{"formula": "α-cristobalite-type SiO2(101) with 4.9 CH3/nm² attached to surface silicon atoms", "case": "O atom (in C5H8O2; bonded to H and C; donating an H bond to O) of reacted acetylacetone (enol) (turned into C6H11O2 (with CH3 from the slab, on Si)), adsorbed at a surface density of 0.61 × 10¹⁴ per cm²", "xc": "r²SCAN ΔSCF on r²SCAN+rVV10 geometries", "remark": "its lab check passed, but had no case like this; other products may be lower", "core-level O 1s binding energy (from the vacuum level of the adsorbate-free surface, calibrated to one measured line) [eV]": 537.76, "core-level O 1s binding-energy shift (relative to the substrate's own line) [eV]": 0.94, "initial-state part of the O 1s shift (relative to the substrate's own line) [eV]": 0.74, "final-state (screening) part of the O 1s shift (relative to the substrate's own line) [eV]": 0.20}
{"formula": "amorphous HfO2 between TiN(001) electrodes", "case": "O atom (bonded to 1 Al at 1.86 Å and 2 Hf at 2.02 to 2.14 Å; bonded to the added Al; 2.1 Å into the amorphous HfO2 from the electrode's outer plane) at Al on Ti's site (0.3 Å outside the electrode's outer plane) in a stack", "xc": "LAK ΔSCF on r²SCAN geometries", "remark": "atoms' shifts narrowly missed their lab check; one small model of the interface; the stack has a lower, rebuilt form; the oxide's binding energies are probably too high", "core-level O 1s binding energy (from the Fermi level, calibrated to one measured line) [eV]": 531.17}
{"formula": "F-terminated m-HfO2(-111) (18.3 F nm⁻²)", "case": "surface O atom (bonded to 2 Hf; 3.5 Å below the adsorbate-free surface's top heavy atom) beside reacted InMe3 (split into C2H6In (on F) and CH3 (on Hf)), adsorbed at a surface density of 0.76 × 10¹⁴ per cm²", "xc": "HSE06 ΔSCF on r²SCAN+rVV10 geometries", "remark": "its lab check passed, but had no case like this; the surface is metastable, as it has a lower form; other products may be lower", "core-level O 1s binding energy (from the vacuum level of the adsorbate-free surface, calibrated to one measured line) [eV]": 536.93, "core-level O 1s binding-energy shift (relative to the substrate's own line) [eV]": -1.02}
{"formula": "hydroxyl-covered monoclinic ZrO2(-111) with a bridging OH density of 4.5 × 10¹⁴ cm⁻²", "case": "surface O atom (bonded to O and 3 Zr; 2.7 Å below the adsorbate-free surface's top heavy atom) beside reacted XeF2 (split into Xe (with no bond to the surface) and 2 × F (on Zr)), adsorbed at a surface density of 0.75 × 10¹⁴ per cm²", "xc": "HSE06 ΔSCF on r²SCAN+rVV10 geometries", "remark": "its lab check passed, but had no case like this; other products may be lower", "core-level O 1s binding energy (from the vacuum level of the adsorbate-free surface, calibrated to one measured line) [eV]": 536.82, "core-level O 1s binding-energy shift (relative to the substrate's own line) [eV]": 2.19}
{"formula": "amorphous InGaZnO4 with a surface OH density of 6.9 nm⁻²", "case": "surface O atom (bonded to H, Zn and Ga; 0.5 Å below the adsorbate-free surface's top heavy atom) beside reacted hexafluoroacetylacetone (enol) (split into C5HF6O2 (on Ga) and H (on O)), adsorbed at a surface density of 0.86 × 10¹⁴ per cm²", "xc": "HSE06 ΔSCF on r²SCAN+rVV10 geometries", "remark": "its lab check passed, but had no case like this; one small patch, and a learned potential made the glass; the surface is metastable, as it has a lower form; other products may be lower", "core-level O 1s binding energy (from the vacuum level of the adsorbate-free surface, calibrated to one measured line) [eV]": 536.86, "core-level O 1s binding-energy shift (relative to the substrate's own line) [eV]": 2.33}
{"formula": "bare alpha-Al2O3 (0001)", "case": "surface O atom (bonded to Al, and to Si of the adsorbate; 2.1 Å above the adsorbate-free surface's top heavy atom) beside reacted SiI4 (split into I3Si (on Al and O) and I (on Al)), adsorbed at a surface density of 0.73 × 10¹⁴ per cm²", "xc": "HSE06 ΔSCF on r²SCAN+rVV10 geometries", "remark": "its lab check passed, but had no case like this; other products may be lower", "core-level O 1s binding energy (from the vacuum level of the adsorbate-free surface, calibrated to one measured line) [eV]": 536.35, "core-level O 1s binding-energy shift (relative to the substrate's own line) [eV]": 1.11}
{"formula": "clean AlN(10-10)", "case": "O atom (bonded to H and C; donating an H bond to N) of intact adsorbed HCOOH, adsorbed at a surface density of 1.08 × 10¹⁴ per cm²", "xc": "HSE06 ΔSCF on r²SCAN+rVV10 geometries", "remark": "its lab check passed, but had no case like this; at best metastable, as a reacted form is lower", "core-level O 1s binding energy (from the vacuum level of the adsorbate-free surface, calibrated to one measured line) [eV]": 536.74}
{"formula": "Mo(110)-(2×1)-O (θ = 1/2, 3-fold hollow sites)", "case": "surface O atom (bonded to 3 Mo, and to Ru of the adsorbate; 0.1 Å above the adsorbate-free surface's top heavy atom) beside reacted tricarbonyl(1,3-cyclohexadiene)ruthenium (split into C8H8O2Ru (on Mo and O) and CO (on Mo)), adsorbed at a surface density of 0.89 × 10¹⁴ per cm²", "xc": "r²SCAN ΔSCF on r²SCAN+rVV10 geometries", "remark": "its lab check passed, but had no case like this; other products may be lower", "core-level O 1s binding energy (from the Fermi level, calibrated to one measured line) [eV]": 530.33}
{"formula": "bare Ir(111) surface", "case": "O atom (bonded to 3 Ir of the surface) of reacted N2O (split into N2 (on Ir) and O (on Ir)), adsorbed at a surface density of 0.98 × 10¹⁴ per cm²", "xc": "RPBE ΔSCF on r²SCAN+rVV10 geometries", "remark": "other products may be lower", "core-level O 1s binding energy (from the Fermi level, calibrated to one measured line) [eV]": 530.28}
{"formula": "bare Cu(111) surface", "case": "O atom (in C3H9GeO3; bonded to C and Ge) of reacted Ge(OMe)4 (split into C3H9GeO3 (on Cu) and CH3O (on Cu)), adsorbed at a surface density of 1.14 × 10¹⁴ per cm²", "xc": "PBEsol ΔSCF on r²SCAN+rVV10 geometries", "remark": "its lab check passed, but had no case like this; other products may be lower", "core-level O 1s binding energy (from the Fermi level, calibrated to one measured line) [eV]": 531.53}
{"formula": "bare Ru(0001) surface", "case": "O atom (in C8H8O2Ru; bonded to C, and to Ru of the surface; one of 2 alike) of reacted tricarbonyl(1,3-cyclohexadiene)ruthenium (split into C8H8O2Ru (on Ru) and CO (on Ru)), adsorbed at a surface density of 0.99 × 10¹⁴ per cm²", "xc": "r²SCAN ΔSCF on r²SCAN+rVV10 geometries", "remark": "its lab check passed, but had no case like this; other products may be lower", "core-level O 1s binding energy (from the Fermi level, calibrated to one measured line) [eV]": 530.70}
{"formula": "OH/H-terminated Si(100)-(2×1) (one of each per dimer, all OH on the same side of the dimer row)", "case": "surface O atom (bonded to H and Si, and to Ta of the adsorbate; 0.1 Å above the adsorbate-free surface's top heavy atom) beside intact adsorbed Ta(NMe2)5, adsorbed at a surface density of 0.85 × 10¹⁴ per cm²", "xc": "PBEsol ΔSCF on r²SCAN+rVV10 geometries", "remark": "its lab check passed, but had no case like this", "core-level O 1s binding energy (from the vacuum level of the adsorbate-free surface, calibrated to one measured line) [eV]": 536.50}
{"formula": "bare NiSi(010), in the setting Pnma, whose b is the shortest axis", "case": "O atom (bonded to C, and to Si of the surface; accepting an H bond from O) of intact adsorbed acetylacetone (enol), coverage 0.89 per nm²", "xc": "PBEsol ΔSCF on r²SCAN+rVV10 geometries", "remark": "its lab check passed, but had no case like this; the thin slab distorts; the surface is metastable, as it has a lower form", "core-level O 1s binding energy (from the Fermi level, calibrated to one measured line) [eV]": 532.47}
{"formula": "4H-SiC(0001) with a monolayer of OH (one on each top Si site)", "case": "O atom (bonded to C and Hf; accepting an H bond from O; one of 4 alike) of intact adsorbed Hf(OMe)4, adsorbed at a surface density of 1.02 × 10¹⁴ per cm²", "xc": "r²SCAN ΔSCF on r²SCAN+rVV10 geometries", "remark": "its lab check passed, but had no case like this; an idealized termination", "core-level O 1s binding energy (from the vacuum level of the adsorbate-free surface, calibrated to one measured line) [eV]": 535.60}
{"formula": "bare Rh(111) surface", "case": "O atom (bonded to C; one of 2 alike) of intact adsorbed CoCp(CO)2, adsorbed at a surface density of 1.01 × 10¹⁴ per cm²", "xc": "PBEsol ΔSCF on r²SCAN+rVV10 geometries", "remark": "its lab check passed, but had no case like this; at best metastable, as a reacted form is lower", "core-level O 1s binding energy (from the Fermi level, calibrated to one measured line) [eV]": 531.18}
{"formula": "amorphous HfO2 between Pt(111) electrodes", "case": "O atom (bonded to 3 Hf at 2.00 to 2.10 Å; 3.4 Å into the amorphous HfO2 from the electrode's outer plane) in a stack", "xc": "r²SCAN ΔSCF", "remark": "atoms' shifts narrowly missed their lab check; one small model of the interface; the stack has a lower, rebuilt form; the oxide's binding energies are probably too high", "core-level O 1s binding energy (from the Fermi level, calibrated to one measured line) [eV]": 529.39}